[scalar-relativistic r2SCAN] free pair of neutral beryllium and chromium atoms, lowest electronic state found, relative to the separate atoms (remark: not checked against measurements): interaction energy (0.7 Å apart) = 84.28 eV, interaction energy (0.8 Å apart) = 49.55 eV, interaction energy (0.9 Å apart) = 29.83 eV, interaction energy (1 Å apart) = 18.94 eV, interaction energy (1.1 Å apart) = 12.92 eV, interaction energy (1.2 Å apart) = 9.022 eV
[RPBE//r2SCAN+rVV10] hydroxylated rutile SnO2(110), with 4.7 terminal OH and 4.7 bridging OH per nm², after adsorbing 4.7 HF per nm², 1.29 nm² cell (remark: sensitive to the slab's thickness): shift of the vacuum level from the unmodified surface (against the potential deep in the slab) = -0.13 eV
[r2SCAN+rVV10] atomic Cl adsorbed on bare diamond(100), with symmetric dimers (2×1), coverage 0.99 per nm² (remark: this method missed its lab check): adsorption energy (negative if bound) = -3.42 eV, adsorption energy (against half a free Cl2 molecule) = -2.11 eV
[ωB97M-V//ωB97X-D3(BJ)] gas-phase electron-impact dissociative ionization e + Si(SiH₃)Cl₂ → SiCl₂⁺ + SiH₃ + 2e (remark: not checked against measurements): thermochemical threshold energy at 0 K = 11.03 eV
[r2SCAN (VASP)] hexagonal Ge (germanium) (P6₃/mmc), P substituting for Ge at the I3-type (T2) stacking fault on the (0001) plane, charge +1 (remark: not checked against measurements): segregation energy (on the site nearest the fault plane, negative if bound) = 0.004 eV, segregation energy (on the lowest site near the fault, negative if bound) = 0.003 eV
[rev-vdW-DF2] Si₃H₈* dissociation to SiH₃SiHSiH₃* + H* over Si-precovered, Si-terminated tetragonal MoSi₂(112) (16.9 adatoms/nm²), 1.24 nm² cell (remark: this method missed its lab check on clean surfaces' barriers; the surface itself rearranges; the layer rearranges into a lower form than its reference; the layer has a lower arrangement that the search missed; counts from the reactant's rearranged layer): activation barrier from the adsorbed reactant = 0.37 eV, reverse activation barrier from the separately adsorbed products = 1.75 eV
[r2SCAN] Si-doped SnO₂ (P42/mnm, 3.12% of Sn sites substituted, 8.6×10²⁰ cm⁻³), periodic array of neutral dopants, at the undoped r2SCAN lattice, no spin-orbit coupling (remark: the same calculation in HSE06 missed its lab check): computed change in the band gap on doping (between the host-like band edges) = -0.157 eV
[rev-vdW-DF2//r2SCAN+rVV10] Cu2O(100) with 5.6 bridging OH per nm² (a model of copper's native oxide), (cyclopentadienyl)tris(dimethylamido)hafnium adsorbed, 1.43 nm² cell (remark: not checked against measurements): molecular adsorption energy (negative if bound) = -0.96 eV
[B3LYP-D4/C-PCM] the intermediate in the aqueous oxidation of the Si-Ge bond of Si(GeH3)(OH)2-GeH3 (a cluster model of SiGe) by H2O2, 3 further explicit waters, etchant at 1 mol/L, multistep oxidation; at this point: adduct: Si-Ge distance (bond to the leaving group) = 2.431 Å
[r2SCAN] amorphous indium-gallium oxide (1:2 In:Ga), In atom (neighbours O at 2.09, 2.12, 2.19, 2.20, 2.33 and 2.38 Å; nearest metal Ga at 3.26 Å; 6.25 Å from the defect) at an O vacancy holding one H (charge 0; as H on metal; the missing O was bonded to 1 In and 2 Ga; nearest metals Ga at 1.6 Å, Ga at 1.7 Å, In at 2.9 Å, Ga at 3.1 Å and Ga at 3.2 Å) (remark: a learned potential made the glass; this form is never the stable one in HSE06): net s spin on the atom (in its PAW sphere) = 0.002 electrons, net p spin on the atom (in its PAW sphere) = 0.002 electrons, net d spin on the atom (in its PAW sphere) = 0.001 electrons
[r2SCAN on HSE06 geometries] 4H-carborundum (P6₃mc), complex formed by a hydrogen interstitial defect and a hydrogen interstitial defect, 4H polytype, charge -1, spin 1/2, about C1 symmetry, nucleus: Si with 4 C at 1.88 to 1.89 Å, 3.95 Å from the atom with the most spin (remark: this charge is never the stable one): net spin on the atom (in its Voronoi cell) = 0.018 electrons
[r2SCAN with spin–orbit coupling] orthorhombic Ca₂MgPd₂ (Immm) (remark: not checked against measurements): squared Drude plasma energy (along a) = 29.8 eV², squared Drude plasma energy (along b) = 27.2 eV², squared Drude plasma energy (along c) = 21.1 eV²